Simulation summary

* Zr5BSn3 (P6_3/mcm), neutral zirconium-site vacancy (V_Zr) (17-fold site), 36-atom host supercell: DFT-r2SCAN electronic DOS in a window of about ±0.4 eV centered on the Fermi energy 0.606 states/eV per atom
* Hf2Cr3Ir (P6_3/mmc): MS0 electronic DOS in a window of about ±0.4 eV centered on the Fermi energy 0.894 states/eV per atom
* Ti5V7 (P-3m1), substitutional tantalum on the titanium site (Ta_Ti) (next to 6 V), site fraction 1/15: r²SCAN+SOC electronic DOS in a window of about ±0.4 eV centered on the Fermi energy 1.845 states/eV per atom
* MgLaRu (P31m), substitutional nickel on the ruthenium site (Ni_Ru) (next to 3 La and 6 Mg), site fraction 1/9: DFT-HSE06 electronic DOS in a window of about ±0.4 eV centered on the Fermi energy 0.427 states/eV per atom
* CuPt-ordered In0.5Ga0.5Sb (R3m), neutral native antimony interstitial (Sb_i), 28-atom host supercell: DFT-PBEsol electronic DOS in a window of about ±0.4 eV centered on the Fermi energy 0.154 states/eV per atom
* RhPt6Au (P4/mmm), neutral platinum-on-gold antisite (Pt_Au), 32-atom host supercell: DFT-PBEsol electronic DOS in a window of about ±0.4 eV centered on the Fermi energy 1.495 states/eV per atom
* ytterbium nickel borocarbide (I4/mmm): AM05 electronic DOS in a window of about ±0.4 eV centered on the Fermi energy 0.239 states/eV per atom
* D024 TiPd3, substitutional manganese on the titanium site (Mn_Ti) (site 2 of 2), site fraction 1/12: DFT-PBEsol electronic DOS in a window of about ±0.4 eV centered on the Fermi energy 0.303 states/eV per atom, spin polarisation in the vicinity of the Fermi level 7.02 %, net spin magnetization integrated over the cell 4.959 Bohr magnetons, maximum atom-resolved spin moment 4.133 Bohr magnetons
* La3Y5S8 (R-3m), substitutional tellurium on the sulfur site (Te_S) (next to 2 La and 4 Y), site fraction 1/16: r²SCAN+SOC electronic DOS in a window of about ±0.4 eV centered on the Fermi energy 0.462 states/eV per atom
* niobium monoxide (Pm-3m): AM05 electronic DOS in a window of about ±0.4 eV centered on the Fermi energy 0.414 states/eV per atom
* AgCu3Al6 (P3m1): optB88-vdW electronic DOS in a window of about ±0.4 eV centered on the Fermi energy 0.281 states/eV per atom
* Co3Cu4Al (P3m1): DFT (LDA) electronic DOS in a window of about ±0.4 eV centered on the Fermi energy 0.739 states/eV per atom, spin polarisation in the vicinity of the Fermi level -46.77 %, maximum atom-resolved spin moment 1.562 Bohr magnetons
* Ca2PtPd (P4/mmm): DFT-r2SCAN electronic DOS in a window of about ±0.4 eV centered on the Fermi energy 0.280 states/eV per atom
* V3PdCu (I4mm), neutral copper-on-palladium antisite (Cu_Pd), 25-atom host supercell: LDA (VWN) electronic DOS in a window of about ±0.4 eV centered on the Fermi energy 0.917 states/eV per atom
* AlB2-type NbB2 (P6/mmm), Re substituting for Nb, 1 in 8: MS0 electronic DOS in a window of about ±0.4 eV centered on the Fermi energy 0.334 states/eV per atom
* V4InAlC2 (P-6m2): r²SCAN+SOC electronic DOS in a window of about ±0.4 eV centered on the Fermi energy 0.602 states/eV per atom